Calculated properties

Crystal	Symmetry	System	Theory	Remark	Result
LiMnNbO₄	P4₃22	-	r2SCAN	-	total magnetic moment per atom 0.00 μ_B/atom
Sr₂Pt₂Cd	Immm	sheared by +2.25% between the [100] and [010] axes	r2SCAN	-	DOS within ~0.2 eV of E_F 0.421 states/eV per atom; energy difference ΔE with respect to the unstrained lattice 1.416 meV/atom; shear stress τ 0.815 GPa
Ca₃CoGe₅O₁₄	P321	-	PBE+U	-	lattice parameter a 8.129 Å; unit-cell edge length c 5.119 Å
Mg2SSe	R-3m	-1.2% biaxial strain in the (11-20) plane	PET-OMat-S (machine-learned potential)	-	energy difference ΔE with respect to the unstrained lattice 2.589 meV/atom; mean in-plane normal stress in the tension-positive convention -1.805 GPa
Na6S5O	P31m	+1.2% biaxial strain in the (0001) plane	mBJ	-	electron band mass 0.42 mₑ
PCoS₃	P4mm	-	MACE-MPA-0 (machine-learned potential)	doubtful: it includes the strain energy of another functional's geometry	formation energy per atom 0.19 eV atom⁻¹
YTlGe	Cmcm	-	PBE	-	DOS within ~0.2 eV of E_F 0.510 states/eV per atom
ordered PbZr₀.₅Hf₀.₅O₃	Cm	fixed Pb₂ZrTiO₆ cell	PBE	-	lowest optical phonon frequency at Γ (imaginary shown as negative) 28.36 cm^-1; average electronic part of the relative permittivity 5.957; zero-frequency electronic refractive index (directional average) 2.441